Calculated properties

r²SCAN run on Au₄Ge₅P₃ (space group P1) finished: volume = 21 Å³/atom